Calculated properties

ScAuAs2 (space group P4/nmm) by DFT-r2SCAN -> ρλ figure of merit along the worst transport axis 39.6 ×10⁻¹⁶ Ω m²
intermetallic SrSc₂In₃ (space group P4/mmm, tetragonal) by DFT-r2SCAN -> ρλ figure of merit along the worst transport axis 45.8 ×10⁻¹⁶ Ω m²
intermetallic Fe₂NiIr (space group I4/mmm, tetragonal) by DFT-r2SCAN -> ρλ figure of merit along the worst transport axis 16.4 ×10⁻¹⁶ Ω m²
Hf₅CN₄ (space group R3̄m, rhombohedral) by DFT-r2SCAN -> ρλ figure of merit along the worst transport axis 10.3 ×10⁻¹⁶ Ω m²
intermetallic La₂Pt₁₂Ga₇ (space group P6̄, hexagonal) by DFT-r2SCAN -> ρλ figure of merit along the worst transport axis 40.7 ×10⁻¹⁶ Ω m²
intermetallic CrFe₅ (space group Cmmm, orthorhombic) by DFT-r2SCAN -> ρλ figure of merit along the worst transport axis 16.0 ×10⁻¹⁶ Ω m², current spin polarisation P 21 %
intermetallic BaPdAu (space group P6̄m2, hexagonal) by DFT-r2SCAN -> ρλ figure of merit along the worst transport axis 62.6 ×10⁻¹⁶ Ω m²
Sr4LaMg5 (space group P4/mmm) by DFT-r2SCAN -> ρλ figure of merit along the worst transport axis 29.6 ×10⁻¹⁶ Ω m², current spin polarisation P -2 %
Ba2AuAl7 (space group P-4m2) by DFT-r2SCAN -> ρλ figure of merit along the worst transport axis 42.9 ×10⁻¹⁶ Ω m²
intermetallic Sc₃Pd₂In (space group P4/mmm, tetragonal) by DFT-r2SCAN -> ρλ figure of merit along the worst transport axis 13.7 ×10⁻¹⁶ Ω m²
CaIrZnAl (space group C2/m) by DFT-r2SCAN -> ρλ figure of merit along the worst transport axis 50.8 ×10⁻¹⁶ Ω m²
TiTa5C6 (space group C2/m) by DFT-r2SCAN -> ρλ figure of merit along the worst transport axis 9.04 ×10⁻¹⁶ Ω m²